DFT results

| crystal | space group | system | method | result |
|---|---|---|---|---|
| orthorhombic MgHf₃N | Cmcm, orthorhombic | (110) slab, 6.3 Å thick film | r2SCAN meta-GGA | average nearest-neighbor distance ⟨dNN⟩ 2.297 angstrom; slab thickness between the outermost nuclei 5.479 angstrom; shortest nearest-neighbor distance 2.002 angstrom |
| orthorhombic MoCoNi₂Si₅ | Imm2, orthorhombic | (010) slab, 3.8 Å thick film | r2SCAN meta-GGA | average nearest-neighbor distance ⟨dNN⟩ 2.257 angstrom; slab thickness between the outermost nuclei 2.693 angstrom; shortest nearest-neighbor distance 2.191 angstrom |
| monoclinic RhNiCu₂ | C2/m, monoclinic | (010) slab, 5.1 Å thick film | DFT (PBEsol) | average nearest-neighbor distance ⟨dNN⟩ 2.432 angstrom; slab thickness between the outermost nuclei 3.691 angstrom; shortest nearest-neighbor distance 2.417 angstrom |
| YSc₂Cu | - | (110)-cut slab, approximately 8 Å thick, indexed in the ordered unit cell, with Li on the outermost Sc sites | DFT (PBEsol) | average nearest-neighbor distance ⟨dNN⟩ 2.615 angstrom; vertical distance between the top and bottom atoms 6.948 angstrom; distance from a substituent to the closest unsubstituted atom of the slab 2.541 angstrom |
| monoclinic lithium monophosphide | P2₁/c, monoclinic | (010) slab, 9.8 Å thick film | r2SCAN meta-GGA | average nearest-neighbor distance ⟨dNN⟩ 2.353 angstrom; slab thickness between the outermost nuclei 8.680 angstrom; shortest nearest-neighbor distance 2.094 angstrom |
| CaAg2Ga2 | P4/nmm | (100) surface, 6.4 Å film | DFT (PBEsol) | average nearest-neighbor distance ⟨dNN⟩ 2.675 angstrom; slab thickness between the outermost nuclei 4.426 angstrom; shortest nearest-neighbor distance 2.478 angstrom |
| Ir2Rh | Immm | (001) surface, 8.1 Å film | r2SCAN meta-GGA | average nearest-neighbor distance ⟨dNN⟩ 2.587 angstrom; slab thickness between the outermost nuclei 6.482 angstrom; shortest nearest-neighbor distance 2.564 angstrom |
| RhSn2 | Fm-3m | (110) surface, 11.2 Å film | r2SCAN meta-GGA | average nearest-neighbor distance ⟨dNN⟩ 2.701 angstrom; slab thickness between the outermost nuclei 9.029 angstrom; shortest nearest-neighbor distance 2.645 angstrom |
| monoclinic Hf₂NiGe₂ | C2/m, monoclinic | (010) slab, 7.8 Å thick film | r2SCAN meta-GGA | average nearest-neighbor distance ⟨dNN⟩ 2.494 angstrom; slab thickness between the outermost nuclei 6.403 angstrom; shortest nearest-neighbor distance 2.268 angstrom |
| V₃Ga₂ | - | (100)-cut slab, thickness ≈ 10 Å, Zn substituted for the outermost Ga | DFT (PBEsol) | average nearest-neighbor distance ⟨dNN⟩ 2.465 angstrom; vertical distance between the top and bottom atoms 8.919 angstrom; distance from a substituent to the closest unsubstituted atom of the slab 2.499 angstrom |
| monoclinic CoCu₂Al | C2/m, monoclinic | (010) slab, 5.4 Å thick film | r2SCAN meta-GGA | average nearest-neighbor distance ⟨dNN⟩ 2.415 angstrom; slab thickness between the outermost nuclei 4.039 angstrom; shortest nearest-neighbor distance 2.386 angstrom |
| tetragonal Mg₃Au₂In | P4/mmm, tetragonal | (110) slab, 9.4 Å thick film | r2SCAN meta-GGA | average nearest-neighbor distance ⟨dNN⟩ 2.844 angstrom; slab thickness between the outermost nuclei 7.418 angstrom; shortest nearest-neighbor distance 2.756 angstrom |
| tetragonal BaMgAg | I4/mmm, tetragonal | (100) slab, 9.4 Å thick film | r2SCAN meta-GGA | average nearest-neighbor distance ⟨dNN⟩ 3.046 angstrom; slab thickness between the outermost nuclei 7.408 angstrom; shortest nearest-neighbor distance 2.798 angstrom |
| La3Co2Si2N3 | I4/mmm | (100) surface, 5.7 Å film | r2SCAN meta-GGA | average nearest-neighbor distance ⟨dNN⟩ 2.119 angstrom; slab thickness between the outermost nuclei 3.950 angstrom; shortest nearest-neighbor distance 1.739 angstrom |
| orthorhombic zirconium diselenide | Pca2₁, orthorhombic | (100) slab, 13.3 Å thick film | r2SCAN meta-GGA | average nearest-neighbor distance ⟨dNN⟩ 2.604 angstrom; slab thickness between the outermost nuclei 12.32 angstrom; shortest nearest-neighbor distance 2.460 angstrom |
| Fe₂Co₂Ge | - | (0001)-cut slab, approximately 12 Å thick, indexed in the ordered unit cell, with Ni on the outermost Fe sites | DFT (PBEsol) | average nearest-neighbor distance ⟨dNN⟩ 2.367 angstrom; vertical distance between the top and bottom atoms 11.20 angstrom; distance from a substituent to the closest unsubstituted atom of the slab 2.359 angstrom |
| tetragonal ZrMnGe | I4/mmm, tetragonal | (001) slab, 13.5 Å thick film | r2SCAN meta-GGA | average nearest-neighbor distance ⟨dNN⟩ 2.686 angstrom; slab thickness between the outermost nuclei 11.43 angstrom; shortest nearest-neighbor distance 2.634 angstrom |
| Hg2Zn3Te5 | I-4m2 | (100) surface, 8.8 Å film | DFT (PBEsol) | average nearest-neighbor distance ⟨dNN⟩ 2.645 angstrom; slab thickness between the outermost nuclei 7.395 angstrom; shortest nearest-neighbor distance 2.584 angstrom |
| Ir3Co | - | (100) film, about 8 Å thick, with Rh for the outermost Co | DFT (PBEsol) | average nearest-neighbor distance ⟨dNN⟩ 2.589 angstrom; vertical distance between the top and bottom atoms 5.655 angstrom; distance from a substituent to the closest unsubstituted atom of the slab 2.630 angstrom |
| hexagonal BaCdOS | P6₃mc, hexagonal | (11-20) slab, 4.2 Å thick film | HSE06 hybrid DFT | average nearest-neighbor distance ⟨dNN⟩ 2.231 angstrom; slab thickness between the outermost nuclei 2.219 angstrom; shortest nearest-neighbor distance 2.050 angstrom |
| hexagonal Co₃Ag | P-6m2, hexagonal | (11-20) slab, 5.2 Å thick film | DFT (PBEsol) | average nearest-neighbor distance ⟨dNN⟩ 2.387 angstrom; slab thickness between the outermost nuclei 4.412 angstrom; shortest nearest-neighbor distance 2.304 angstrom |
| trigonal RbLiSnCl₆ | P312, trigonal | (11-20) slab, 13.0 Å thick film | HSE06 hybrid DFT | average nearest-neighbor distance ⟨dNN⟩ 2.474 angstrom; slab thickness between the outermost nuclei 12.93 angstrom; shortest nearest-neighbor distance 2.165 angstrom |
| MnP-type NiSi | Pnma | (001) surface, 13.8 Å film | r2SCAN meta-GGA | average nearest-neighbor distance ⟨dNN⟩ 2.261 angstrom; slab thickness between the outermost nuclei 12.52 angstrom; shortest nearest-neighbor distance 2.232 angstrom |
| tetragonal TaPt | P4/nmm, tetragonal | (110) slab, 7.1 Å thick film | r2SCAN meta-GGA | average nearest-neighbor distance ⟨dNN⟩ 2.620 angstrom; slab thickness between the outermost nuclei 4.774 angstrom; shortest nearest-neighbor distance 2.595 angstrom |